DFT results

rev-vdW-DF2 gives the dissociation of adsorbed N$_{2}$O into adsorbed N$_{2}$ and O on Cl-precovered Ir(111) (7.8 Cl atoms per nm²) (slab area 1.03 × 10⁻¹⁴ cm² per cell) (remark: the layer rearranges into a higher form than its reference, and a lower one may exist; the search may have missed a lower arrangement of the layer) a r(N···O) of the scissile bond in the transition structure of 1.46 Å, an imaginary frequency of the transition state (magnitude, rigid slab) of 301 cm⁻¹, a net atomic Bader charges summed over the adsorbate in the transition state of -0.64 e and a ΔE$_{ZPE}$‡ for the forward reaction of -0.06 eV.